First-principles data

* triclinic Tm4B3C4 (11-1) surface (P-1, triclinic): DFT-r2SCAN surface energy per unit area 1.29 J/m^2
* BaLa2Se4 (I-42d), (112) surface: DFT-r2SCAN surface energy per unit area 0.63 J/m^2
* MgCu4Sn (F-43m), (311) surface: DFT-r2SCAN surface energy per unit area 1.39 J/m^2
* cubic GaSe (221) surface (Pa-3, cubic): r2SCAN+rVV10 surface energy per unit area 0.30 J/m^2
* tetragonal Hf2Si (111) surface (I4/mcm, tetragonal): DFT-r2SCAN surface energy per unit area 2.42 J/m^2
* ZnMn6O7 (R3), (10-10) surface: r2SCAN+U surface energy per unit area 1.33 J/m^2
* Ti4GeN3 (P63/mmc), (10-12) surface: DFT-r2SCAN surface energy per unit area 1.91 J/m^2
* triclinic CoPd5Si2 (101) surface (P-1, triclinic): DFT-r2SCAN surface energy per unit area 1.55 J/m^2
* half-Heusler MnNiSb (331) surface (F-43m, cubic): DFT-r2SCAN surface energy per unit area 1.36 J/m^2
* orthorhombic TiNiP (110) surface (Pnma, orthorhombic), without spin polarization: DFT-r2SCAN surface energy per unit area 1.99 J/m^2
* stannite Cu2ZnSiS4 (I-42m), (102) surface: DFT-r2SCAN surface energy per unit area 0.60 J/m^2
* triclinic Cr2Se2S (111) surface (P-1, triclinic): r2SCAN+rVV10 surface energy per unit area 0.89 J/m^2
* monoclinic Ga2Se2S (13-3) surface (Cc, monoclinic): r2SCAN+rVV10 surface energy per unit area 0.63 J/m^2
* tetragonal SrCaNi2O4 (103) surface (I4/mmm, tetragonal): DFT-r2SCAN surface energy per unit area 1.02 J/m^2
* hexagonal BaCdPF (0001) surface (P6_3mc, hexagonal): DFT-r2SCAN (remark: may be polar) surface energy per unit area 0.40 J/m^2
* tetragonal Ti3W5Co2 (105) surface (P4/mmm, tetragonal): DFT-r2SCAN surface energy per unit area 2.83 J/m^2
* monoclinic PbGeO4 (11-1) surface (P2/c, monoclinic): DFT-r2SCAN surface energy per unit area 1.00 J/m^2
* orthorhombic Zr3CoC3 (001) surface (Pmmm, orthorhombic): DFT-PBEsol surface energy per unit area 2.18 J/m^2
* Ca2La7Ni3N9 (C2/m), (001) surface: DFT-r2SCAN surface energy per unit area 0.92 J/m^2
* Mo2O3 (Ia-3), (111) surface: r2SCAN+U surface energy per unit area 1.24 J/m^2
* monoclinic Cd3Cr9TeS15 (100) surface (Pm, monoclinic): DFT-r2SCAN (remark: may be polar) surface energy per unit area 0.84 J/m^2
* monoclinic NaFeCr4S8 (010) surface (Cm, monoclinic): DFT-r2SCAN surface energy per unit area 0.74 J/m^2
* cubic Y8CoPd7Sb8 (210) surface (F-43m, cubic), without spin polarization: r2SCAN+rVV10 surface energy per unit area 1.47 J/m^2
* hexagonal La4Cu3In5 (11-21) surface (P-6m2, hexagonal): DFT-PBEsol surface energy per unit area 0.92 J/m^2